Simulation summary

With r2SCAN ΔSCF on r2SCAN+rVV10 geometries, we obtain for a C atom (in CH3; bonded to 3 H, and to Al of the surface) of the adsorbed product of the step Pt(MeCp)Me3 → Pt(MeCp)Me2* + Me* on pristine Al(111) (coverage = 0.91/nm2) (remark: its lab check passed, but had no case like this; the product may have lower forms) a C 1s binding energy (referenced to the Fermi level, calibrated to one measured line) of 283.07 eV. With HSE06 on r2SCAN geometries, we obtain for an O atom (bonded to 3 In; 3.21 Å from the defect) at interstitial H (charge -1; as H on metal; nearest metals Zn at 1.7 Å, In at 1.8 Å, Zn at 2.8 Å, Ga at 3.1 Å and In at 3.2 Å) in a-In–Ga–Zn–O with cation ratio In:Ga:Zn = 3:1:1 (remark: such values missed their lab check; a learned potential made the glass; usually not the lowest form at this charge) a ¹⁷O C_Q of 5.64 MHz. With r2SCAN+rVV10, we obtain for a loss peak (mostly the O-H stretch of hydrogen-bonded OH bonded to Ga and In) in the infrared difference spectrum (after less before, reacting groups only, field normal to the surface, 20 cm-1 line width) of the step O-ZrCl3* + H2O → O-ZrCl2(OH)* + HCl (earlier: ZrCl4 binds at O-H and loses Cl as HCl) on amorphous InGaZnO4 with 6.9 OH per nm² (1.2 nm² cell) (remark: such values missed their lab check in r2SCAN+rVV10; one small patch, and a learned potential made the glass; other bonds also changed, which the equation doesn't show; the product may have lower forms) a ν̃_harm of 3370 cm^-1. Calculations on gaseous GePhCl3 (name: trichloro(phenyl)germane) with G0W0@ωB97X-D3(BJ)//ωB97X-D3(BJ) (remark: not checked against measurements) yield a binding energy of the occupied level numbered 16 from the HOMO, degenerate sets counted once of 20.2 eV, a binding energy of the occupied level numbered 17 from the HOMO, degenerate sets counted once of 24.1 eV, a binding energy of the occupied level numbered 18 from the HOMO, degenerate sets counted once of 24.9 eV, a binding energy of the occupied level numbered 19 from the HOMO, degenerate sets counted once of 26.1 eV and a binding energy of the occupied level numbered 20 from the HOMO, degenerate sets counted once of 27.0 eV. Calculations on a Zn atom (bonded to 4 O at 1.94 to 2.13 Å) in amorphous InZnO_x (In/Zn = 1/5) (quenched sample no. 5, free of defects) with LAK on r2SCAN geometries (remark: such values missed their lab check; a learned potential made the glass) yield a QCC C_Q for Zn-67 of 27.1 MHz. Calculations on free-standing graphene with a single C vacancy whose 3 rim atoms are replaced by N (supercell of the sheet containing 71 atoms) with HSE06-D3(BJ) on r2SCAN+rVV10 geometries yield a total magnetic moment of 1 μB. With r2SCAN+rVV10, we obtain for one Si atom on a suspended h-BN monolayer with a B-centred tetravacancy (the B and its three nearest neighbours removed) (translocation transition state) (remark: bonds of the sheet break open) a max. harmonic vib. freq. of the guest (frozen host) of 422 cm^-1 and a harmonic frequency of the adsorbate's 2nd highest mode (frozen substrate) of 255 cm^-1. With HSE06-D3//r2SCAN+rVV10, we obtain for GaMe3 adsorbed on bare β-Si3N4(10-10) (coverage 0.76 per nm², intact) (remark: not checked against measurements; partly dissociated, with a bond stretched by over 18%; at best metastable, as a reacted form is lower in r2SCAN+rVV10) an E_slab+ads − E_slab − E_ads,free of -1.56 eV.